monoclinic Pb3Pd5 (C2/c), (31-3)-oriented surface
functional: r2SCAN
workfunction: 4.3 eV

BiAsO4 (I41/amd)
functional: r2SCAN
net spin moment: 0.0 μ_B/atom

α-PbO2-type germanium dioxide
functional: G0W0@r2SCAN (with r2SCAN's spin-orbit coupling added)
calculated lowest direct G₀W₀ quasiparticle gap including SOC: 4.72 eV
calculated energy of the minimum direct gap above E_g in G₀W₀ with SO coupling: 0.00 eV

rhombohedral CaInSe8Y3Zn (R3m)
functional: r2SCAN+rVV10
average volume per atom: 28 Å3/atom